Calculated properties

r²SCAN molecular dynamics run on initially clean Si(100)-p(2×2) (asymmetric dimers) with 6.8 HF/nm² added, recoil ejection of F from the surface, 8.629 eV F recoil perpendicular to and away from the surface, outermost site, 1 F–Si surface bond, cell area 1.18 nm², 0 K, one run finished: greatest force pulling the F back = 4.42 eV/Å, rise of the F at the greatest force = 0.54 Å, angle of its flight from the normal (as the F comes clear) = 34 degrees, kinetic energy of its lateral motion (as the F comes clear) = 0.28 eV, kinetic energy of the slab (as the F comes clear) = 0.54 eV, largest displacement in the slab (as the F comes clear) = 1.15 Å